First-principles data

compound  case  theory  remark  result
amorphous indium gallium zinc oxide with an atomic ratio of In:Ga:Zn = 2:1:2  Ga atom (bonded to 4 O; to 5 O without the defect; 2.88 Å from the defect) at an O vacancy holding two H (charge +2; as one H on metal and a hydroxyl; the missing O was bonded to 3 In and 1 Zn; nearest metals Zn at 1.9 Å, In at 2.1 Å, In at 2.2 Å, Ga at 3.7 Å and In at 3.8 Å)  LAK on r²SCAN geometries  such values missed their lab check; a learned potential made the glass  ⁷¹Ga C_Q 22.2 MHz
a-GaZnO (Ga:Zn = 5:1)  Ga atom (bonded to 5 O; 2.68 Å from the defect) at interstitial H (charge -1; as a hydroxyl; nearest metals Ga at 2.5 Å, Zn at 2.6 Å, Ga at 2.7 Å, Zn at 2.8 Å and Ga at 3.0 Å)  DFT (r2SCAN)  such values missed their lab check; a learned potential made the glass; metals trap two of the electrons  ⁷¹Ga C_Q -18.6 MHz; electric field gradient asymmetry parameter 0.72
amorphous indium gallium zinc oxide with an atomic ratio of In:Ga:Zn = 2:3:1  Ga atom (bonded to 5 O; 3.65 Å from the defect) at an O vacancy holding two H (charge 0; as two H on metals; the missing O was bonded to 1 In, 2 Ga and 1 Zn; nearest metals Ga at 2.0 Å, Ga at 2.2 Å, In at 2.3 Å, Zn at 2.8 Å and Ga at 3.4 Å)  LAK on r²SCAN geometries  such values missed their lab check; a learned potential made the glass  ⁷¹Ga C_Q 9.9 MHz
a-InGaO (In:Ga = 1:2)  Ga atom (bonded to 5 O at 1.83 to 2.00 Å), defect-free, quenched sample 4  LAK on r²SCAN geometries  such values missed their lab check; a learned potential made the glass  ⁷¹Ga C_Q -14.0 MHz
a-InGaO (In:Ga = 1:5)  Ga atom (bonded to 4 O at 1.81 to 1.90 Å) (the higher in coupling of 2 such), defect-free, quenched sample 3  LAK on r²SCAN geometries  such values missed their lab check; a learned potential made the glass; the sign means little, as η is near 1  ⁷¹Ga C_Q -17.2 MHz
amorphous indium gallium zinc oxide with an atomic ratio of In:Ga:Zn = 1:3:6  Ga atom (bonded to 4 O; 3.53 Å from the defect) at an O vacancy (charge 0; the missing O was bonded to 1 Ga and 3 Zn; nearest metals Ga at 1.6 Å, Zn at 1.6 Å, Zn at 2.1 Å, Zn at 2.4 Å and Ga at 3.4 Å)  LAK on r²SCAN geometries  such values missed their lab check; a learned potential made the glass  ⁷¹Ga C_Q 15.5 MHz
a-GaZnO (Ga:Zn = 2:1)  Ga atom (bonded to 4 O; 3.00 Å from the defect) at interstitial H (charge +1; as a hydroxyl; nearest metals Ga at 2.4 Å, Zn at 2.5 Å, Zn at 2.6 Å, Ga at 2.7 Å and Ga at 3.0 Å)  LAK on r²SCAN geometries  such values missed their lab check; a learned potential made the glass; includes a lasting rearrangement of the glass  ⁷¹Ga C_Q -6.9 MHz
amorphous indium gallium zinc oxide with an atomic ratio of In:Ga:Zn = 2:1:3  Ga atom (bonded to 4 O; 3.50 Å from the defect) at an O vacancy holding one H (charge -1; as H on metal; the missing O was bonded to 1 Ga and 3 Zn; nearest metals Ga at 1.8 Å, Zn at 1.9 Å, Zn at 2.5 Å, Zn at 2.9 Å and Zn at 3.3 Å)  HSE06 on r²SCAN geometries  such values missed their lab check; a learned potential made the glass; it may ionize in a larger cell; metals trap two of the electrons, and in HSE06 such forms are almost never as stable as charge +1; the sign means little, as η is near 1  ⁷¹Ga C_Q -6.1 MHz
InGaZnO4 (amorphous)  Ga atom (bonded to 4 O; 3.34 Å from the defect) at interstitial H (charge -1; as H on metal; nearest metals Ga at 1.7 Å, Zn at 1.7 Å, Zn at 2.7 Å, Ga at 3.3 Å and Ga at 3.3 Å)  LAK on r²SCAN geometries  such values missed their lab check; a learned potential made the glass; usually not the lowest form at this charge; includes a lasting rearrangement of the glass  ⁷¹Ga C_Q -12.4 MHz
amorphous indium gallium zinc oxide with an atomic ratio of In:Ga:Zn = 1:4:1  Ga atom (bonded to 4 O; 3.47 Å from the defect) at an O vacancy (charge 0; the missing O was bonded to 3 Ga; nearest metals Ga at 1.5 Å, Ga at 1.7 Å, Ga at 2.5 Å, Ga at 3.3 Å and Ga at 3.5 Å)  LAK on r²SCAN geometries  such values missed their lab check; a learned potential made the glass  ⁷¹Ga C_Q 13.2 MHz
amorphous indium gallium zinc oxide with an atomic ratio of In:Ga:Zn = 3:2:1  Ga atom (bonded to 4 O; 3.42 Å from the defect) at an O vacancy (charge 0; the missing O was bonded to 3 In; nearest metals In at 1.9 Å, In at 1.9 Å, In at 2.5 Å, In at 3.0 Å and Ga at 3.4 Å)  HSE06 on r²SCAN geometries  such values missed their lab check; a learned potential made the glass  ⁷¹Ga C_Q 17.3 MHz
amorphous indium gallium zinc oxide with an atomic ratio of In:Ga:Zn = 1:2:1  Ga atom (bonded to 5 O; 3.90 Å from the defect) at an O vacancy (charge +2; the missing O was bonded to 1 In and 3 Ga; nearest metals In at 2.0 Å, Ga at 2.3 Å, Ga at 2.3 Å, Ga at 2.6 Å and Ga at 3.4 Å)  HSE06 on r²SCAN geometries  such values missed their lab check; a learned potential made the glass; includes a lasting rearrangement of the glass  ⁷¹Ga C_Q 12.9 MHz